- wurtzite AlN (P63mc), Hf on Al's site next to Sc on Al's site, charge -1, spin 1, about Cs symmetry, nucleus: N with 2 Al at 1.80 Å, 1 Hf at 2.05 Å and 1 Sc at 2.15 Å, 2.05 Å from the atom with the most spin: r2SCAN on HSE06 geometries (remark: in a test radical the isotropic part was over 25% off the all-electron value) ¹⁴N isotropic hyperfine coupling constant 0.59 MHz, dipolar hyperfine coupling T of ¹⁴N (A∥ = A_iso + 2T) -0.87 MHz